* In2O3:Re (Ia-3, [Re] = 9.5×10²⁰ cm⁻³, 3.12% of In sites), charge-neutral periodic doping, site bonded to 6 oxygen atoms, cell fixed to the undoped r2SCAN lattice, dopant site symmetry -3, no spin-orbit interaction: r²SCAN (remark: not checked against measurements) computed mean energy of the majority-spin Re d level in the gap (above the valence band edge) 1.41 eV, computed bottom of the majority-spin Re d level in the gap (above the valence band edge) 1.25 eV, computed top of the majority-spin Re d level in the gap (above the valence band edge) 1.48 eV, filling of the majority-spin Re d level in the gap 100 %, share on Re of the majority-spin Re d level in the gap 65 %